Formula	Space group	Case	Method	Lattice thermal conductivity within one 100 nm grain (a) [W/(m K)]	Lattice thermal conductivity within one 100 nm grain (b) [W/(m K)]	Lattice thermal conductivity within one 100 nm grain (c) [W/(m K)]
orthorhombic Ca₅VN₅	Pbcm	evaluated at temperature T = 600 K	r²SCAN	2.1	2.1	2.4
Gd3AuO6	P-1	at 300 K	r²SCAN	3.6	3.8	3.0
trigonal NaLiNb₂Se₄	P3̄m1	evaluated at temperature T = 300 K	r²SCAN	7.8	7.8	1.5
tetragonal SrAl₂Te₄	I422	evaluated at temperature T = 600 K	r2SCAN+rVV10	0.47	0.47	1.3
orthorhombic Sr₂SnSe₃F₂	Pnma	evaluated at temperature T = 300 K	r²SCAN	1.0	0.68	0.82
orthorhombic SrLaCoO₄	Cmcm	evaluated at temperature T = 300 K	r2SCAN+U	3.6	2.6	3.7
monoclinic TiRhSn	Cm	evaluated at temperature T = 600 K	r²SCAN	2.9	3.3	2.2
trigonal BaMnP₂S₈	P3̄	evaluated at temperature T = 600 K	r²SCAN	0.85	0.85	0.52